compound, symmetry, method, V/N [Å³/atom]
orthorhombic SnSi3Ge4, Fmm2, r²SCAN, 23.0